First-principles data

DFT (PBEsol) run on NiSi₃P₄ in I4̄2m, no. 121, +1.5% biaxial strain in the (110) plane, other dimensions held finished: mean distance to the closest neighbouring atom = 2.209 Å, shortest P–X distance (X in the first shell) = 2.160 Å, maximum distance from P to its first-shell neighbors = 2.309 Å
DFT (PBE) run on ordered Sn₀.₅Ge₀.₂₅Si₀.₂₅ in R3m, no. 160, +3.6% biaxial strain in the (0001) plane, other dimensions held finished: mean distance to the closest neighbouring atom = 2.694 Å, shortest Sn–X distance (X in the first shell) = 2.663 Å, maximum distance from Sn to its first-shell neighbors = 2.744 Å
DFT (PBE) run on ordered Zr₀.₅Hf₀.₅Si in Pmmm, no. 47, on the lattice of ZrTiSi2 finished: mean distance to the closest neighbouring atom = 2.714 Å, mean distance d_avg of the 12 nearest atoms from the Hf site = 2.861 Å
DFT (LDA) run on Na₂TaNbO₆ in P4/mmm, no. 123, +3.6% uniaxial strain along [110], other dimensions held finished: mean distance to the closest neighbouring atom = 2.133 Å, shortest O–X distance (X in the first shell) = 1.956 Å, maximum distance from O to its first-shell neighbors = 1.993 Å